Computed values

Calculations on Ca3N2 in R-3c with rev-vdW-DF2 yield a mass density of 2.74 g/cc and an energy above the convex hull of competing phases of 11 meV atom⁻¹. Measurements on Ca3N2 (γ) find a density of 2.63 g/cm³ (X-ray). Calculations on the (1-20) surface of Na6GaNb3Si6O24 in P1 with DFT-r2SCAN yield a surface energy of 1.1 J/m^2. With full matrix elements in PBEsol, on HSE06's bands, we obtain for AgHg<sub>2</sub>AlS<sub>4</sub> in I-42m a mobility of electrons from a full-matrix-element calculation of 340 cm²/Vs. With DFT-r2SCAN, we obtain for Zr<sub>3</sub>S in Cmcm a mass density of 6.49 g/cc, an energy above the convex hull of competing phases of 28 meV atom⁻¹, an energy of cohesion of 5.92 eV per atom and a DOS at E<sub>F</sub> of 0.50 per eV per atom. With DFT-r2SCAN, we obtain for La<sub>2</sub>I<sub>3</sub>Cl<sub>3</sub> in P-6 (gap: HSE06, wavelength: 589, thickness: 500) a calculated E<sub>P</sub> at the smallest direct gap of 0.34 eV. With DFT-r2SCAN, we obtain for Y4GaS3 in I4/mmm a mass density of 4.84 g/cc, an energy above the convex hull of competing phases of -9 meV atom⁻¹, an energy of cohesion of 5.45 eV per atom and a DOS at E<sub>F</sub> of 0.23 per eV per atom. With Boltzmann equation in PET-OMat, on a structure that the potential relaxed and DFT didn't, we obtain for EuY<sub>2</sub>O<sub>4</sub> in Pnma (temperature: 300, grain: 20) an average lattice thermal conductivity at room temperature for a grain size of 20 nm (BTE, machine-learning potential) of 1.89 W/(m K). Calculations on KSrP in Pnma with DFT-r2SCAN yield a mass density of 2.73 g/cc, an energy above the convex hull of competing phases of -57 meV atom⁻¹ and an energy of cohesion of 2.93 eV per atom.